DFT results

With r2SCAN + SOC, we obtain for LiInSnF6 [P-31c] a hole-band spin splitting of 0.00 meV, a valence-band spin-splitting coefficient α of 0.00 eV Å, a SOC-induced conduction-band spin splitting of 0.00 meV and a coefficient α of the linear-in-k spin splitting in the conduction band of 0.00 eV Å.

With r2SCAN + SOC, we obtain for Na3AgBr4 [Pm-3m] a hole-band spin splitting of 0.00 meV, a valence-band spin-splitting coefficient α of 0.00 eV Å, a SOC-induced conduction-band spin splitting of 0.00 meV and a coefficient α of the linear-in-k spin splitting in the conduction band of 0.00 eV Å.

Calculations on C10H8N2O6V2Zn [P-1] with r2SCAN + SOC yield a hole-band spin splitting of 0.00 meV, a valence-band spin-splitting coefficient α of 0.00 eV Å, a SOC-induced conduction-band spin splitting of 0.00 meV and a coefficient α of the linear-in-k spin splitting in the conduction band of 0.00 eV Å.

Calculations on Cu2HfSe3 [C2/m] with r2SCAN + SOC yield a hole-band spin splitting of 0.00 meV, a valence-band spin-splitting coefficient α of 0.00 eV Å, a SOC-induced conduction-band spin splitting of 0.00 meV and a coefficient α of the linear-in-k spin splitting in the conduction band of 0.00 eV Å.

Calculations on KAgZrSeS2 [P21/m] with r2SCAN + SOC yield a hole-band spin splitting of 0.00 meV, a valence-band spin-splitting coefficient α of 0.00 eV Å, a SOC-induced conduction-band spin splitting of 0.00 meV and a coefficient α of the linear-in-k spin splitting in the conduction band of 0.00 eV Å.

With r2SCAN + SOC, we obtain for Sr4ZnRe2O12 [R-3m] a hole-band spin splitting of 0.00 meV, a valence-band spin-splitting coefficient α of 0.00 eV Å, a SOC-induced conduction-band spin splitting of 0.00 meV and a coefficient α of the linear-in-k spin splitting in the conduction band of 0.00 eV Å.

With r2SCAN + SOC, we obtain for Hg2PBrCl [C2/m] a hole-band spin splitting of 0.00 meV, a valence-band spin-splitting coefficient α of 0.00 eV Å, a SOC-induced conduction-band spin splitting of 0.00 meV and a coefficient α of the linear-in-k spin splitting in the conduction band of 0.00 eV Å.

With r2SCAN + SOC, we obtain for NH4InBr4 [I41/a] a hole-band spin splitting of 0.00 meV, a valence-band spin-splitting coefficient α of 0.00 eV Å, a SOC-induced conduction-band spin splitting of 0.00 meV and a coefficient α of the linear-in-k spin splitting in the conduction band of 0.00 eV Å.